First-principles data

S occupying Al sites at the coincidence-lattice interface of NiAl(110) against Si-terminated SiC(111) of the 3C polytype, 1 solute per 1.16 nm², 10:14 surface unit cell match, twist angle 10.9°, SiC strain 1.4% and -0.6% / PBEsol (remark: the same calculation in r2SCAN missed its lab check; an idealized interface, with no sites tried inside the SiC; includes a transfer of charge that parted faces wouldn't have) / Δ(2γ_int) per solute atom in the Rice-Wang model, solute on the SiC fracture surface (negative = embrittling): -0.92 eV
trigonal divanadium nitride (V2N) (#162), vacancy-mediated migration of Cu, on the V sublattice, in a pair with one V vacancy / optB86b-vdW on r2SCAN geometries (remark: the same calculation in r2SCAN missed its lab check) / Ea for diffusion at constant cv: 2.39 eV
initially clean AlN(10-10) after adsorption of 13.0 Cl atoms per nm², periodic surface cell, 0.93 nm² in area / r2SCAN+rVV10 (remark: a rebuilt layer, which a real surface needn't reach; from a provisional projection) / average ICOHP of the Cl-Al bonds for added Cl coordinated to 1 Al: -7.26 eV / mean Cl-Al bond order (ICOBI) for added Cl bonded to 1 Al: 0.88
clean Cu2O(111), ordered monolayer of the alcohol C12H26O (R-OH → RO* + H*, R = dodecyl, H* on a surface anion), areal density 3.23 nm⁻², 1-molecule supercell / r2SCAN+rVV10 on rev-vdW-DF2 geometries (remark: not checked against measurements; a non-stoichiometric surface may be more stable; protons moved, so the layer isn't quite the equation's product; includes a rearrangement of the surface) / reaction energy per molecule relative to the uncoated surface and gas-phase molecules (negative = favorable): -2.15 eV
cubic copper (Cu) (#225), atomic fluorine adsorbed on the (111) surface, unreconstructed (332) vicinal face with 11.7 Å terraces, close-packed B ledges (triangular microfacets) decorated with one fluorine atom per 7.6 Å, each attached to 2 Cu of the ledge's top edge / RPBE on rescaled PBEsol geometries (remark: not checked against measurements) / ΔE vs. lowest-energy terrace site: -0.34 eV
OH⁻-induced Si–C bond scission in SiF3–CH3 (low-k OSG cluster model) in aqueous solution, 4 added explicit waters, c(etchant) = 1 mol/L, along the associative path / ωB97M-V/SMD//B3LYP-D4 (remark: this method missed its lab check) / ΔG(separated reactants → reactant complex) at 25 °C: 34.3 kJ/mol / G(first intermediate, adduct) − G(separated reactants) at 25 °C: -44.9 kJ/mol / G_rel(TS2) at 25 °C (Si–O bond making, isolated reactants = 0): -3.5 kJ/mol / ΔG of the second intermediate vs. separated reactants (adduct, 25 °C): -6.5 kJ/mol / Gibbs energy of the third transition state relative to the separated reactants (Si-C breaks and H transfer, 25 °C): 92.0 kJ/mol / Gibbs free energy change from the separated reactants to the product complex at 25 °C: -151.2 kJ/mol
zinc-blende SiGe (F-43m), P on Si's site next to interstitial H, an ordered alloy, charge +1, spin 1/2, about C3v symmetry, nucleus: Ge with 1 H at 1.85 Å and 3 Si at 2.36 Å, with the most spin / PBEsol on HSE06 geometries (remark: this charge is never the stable one; the isotropic part lacks core polarization) / isotropic ⁷³Ge hyperfine constant: -19.4 MHz / ⁷³Ge dipolar hyperfine constant T (A∥ = a_iso + 2T): -16.3 MHz
amorphous Si3N4 with 4.3 NH2 and 4.3 NH per nm², reaction [C4H10O3Si]H* + MoO2Cl2 → [C4H10O3Si]MoO2Cl* + HCl at a full inhibitor layer of butyltrihydroxysilane (bound by Si(nBu)(OH)3 + NH2* → SiC4H11O3* + NH3; 3.4 per nm²), 1.16 nm² cell / HSE06-D3(BJ)//r2SCAN+rVV10 (remark: not checked against measurements; an unconfirmed saddle; its edge-sharing tetrahedra may be unusually reactive; one patch of a glass that a learned potential made; the slab has a lower form) / energy of the transition state with respect to the separated reactants: 0.09 eV / Ea from the adsorbed state: 0.67 eV
gaseous GeO2, name: germanium dioxide / CCSD(T)//ωB97X-D3(BJ) (remark: not checked against measurements) / adiabatic ionisation energy: 11.97 eV / VEA: 1.12 eV / EA_adiab: 2.03 eV / anion vertical detachment energy: 2.83 eV
the reaction Al(CH3)2ClF* → Al(CH3)2F* + Cl* on Al-terminated Al3Ta(110) / harmonic transition-state theory on RPBE//rev-vdW-DF2 / decadic logarithm of the forward rate coefficient in s⁻¹ at 200 °C: 5.1 / decadic logarithm of the forward rate coefficient in s⁻¹ at 300 °C: 6.5 / decadic logarithm of the forward rate coefficient in s⁻¹ at 400 °C: 7.4 / log10 of the backward rate constant in site⁻¹ s⁻¹ at 300 °C and unit coverages: 9.6
hafnon (hafnium silicate), N–vacancy complex (NO–VO), charge 0, spin 1/2, about Cs symmetry, nucleus: Si with 1 N at 1.63 Å and 2 O at 1.64 Å, with the most spin / DD-PBE0 on HSE06 geometries (remark: this charge is never the stable one; the isotropic part lacks core polarization) / ²⁹Si a_iso: -286 MHz / axial spin-dipolar term b of the ²⁹Si A-tensor (A∥ = a_iso + 2b): -36.6 MHz
am-Ga2O3, Ga atom (bonded to 4 O; 3.81 Å from the defect) at an O vacancy holding two H (charge +2; as one H on metal and a hydroxyl; the missing O was bonded to 3 Ga; nearest metals Ga at 1.8 Å, Ga at 1.9 Å, Ga at 2.4 Å, Ga at 3.1 Å and Ga at 3.5 Å) / HSE06 on r2SCAN geometries (remark: such values missed their lab check; a learned potential made the glass) / ⁷¹Ga quadrupolar coupling constant C_Q: 13.6 MHz